First-principles data

r²SCAN gives BaAgLiF6 in No. 149 a volume of 15.7 Å^3/atom.

r2SCAN+rVV10 predicts that Ag2BaGeTe3Se in No. 1 (remark: may be too low, without LO-TO splitting) has a max. phonon frequency of 266 cm⁻¹.

r²SCAN gives Zr3PtSr4O12 in No. 2 a static relative permittivity of 27.7.

r²SCAN predicts that ZnCaGeO4 in No. 63 has an energy above hull (E_hull) of 36 meV per atom, a cohesive energy E_c of 4.93 eV per atom and a density ρ of 4.49 g/cm³.

r²SCAN predicts that GaInSr2O5 in No. 36 has a NLO coefficient d_powder of 0.59 pm/V, a maximum second-order NLO coefficient d for co-polarized fundamental and SH waves of 0.82 pm/V and a Miller coefficient of 0.026 pm/V.

r²SCAN predicts that LaAsP4 in No. 11 has a distance between nearest phosphorus atoms of 2.16 Å, a shortest As–P distance of 2.33 Å and a shortest La–P distance of 3.09 Å.

r²SCAN predicts that V3Ba5O12Cl in No. 176 has a vibrational free energy F_vib at T = 50 K of 59 meV per atom, a vibrational free energy F_vib at T = 100 K of 56 meV per atom, a vibrational free energy F_vib at T = 200 K of 41 meV per atom, a vibrational free energy F_vib at T = 298 K of 18 meV per atom, a vibrational free energy F_vib at T = 600 K of -91 meV per atom and a vibrational free energy F_vib at T = 1000 K of -290 meV per atom.

r²SCAN predicts that Sc2WO6 in P321 has a dominant Raman mode frequency of 822 cm⁻¹, a percentage contribution of the strongest mode to the total integrated Raman intensity of 22, a scattering efficiency of the most intense Raman band of 290 ×10⁻⁹ per cm per sr, a combined scattering efficiency of all Raman-active modes of 1300 ×10⁻⁹ per cm per sr and a ⟨ε_∞⟩ of 4.89.